First-principles data

[rev-vdW-DF2 with spin-orbit coupling] AbA–BcB–AbA–CaC–AbA–BcB-stacked 6-layer WS₂ slab, stacking order: bottom → top, anions: uppercase (remark: not checked against measurements): fraction of the CBM probability density in layer 5 from the bottom = 20 %, fraction of the CBM probability density in layer 6 from the bottom = 5 %
[rev-vdW-DF2 with spin-orbit coupling] AbA CaC AbA BcB CaC AbA-stacked 6-layer MoS₂, stacking order: bottom → top, anions: uppercase (remark: not checked against measurements): fraction of the CBM probability density in layer 5 from the bottom = 3 %, fraction of the CBM probability density in layer 6 from the bottom = 0.00 %